Computed values

Compound  Space group  Method  DOS at E_F [per eV per atom]
Ni3CoSc4  P4/mmm  r2SCAN  0.50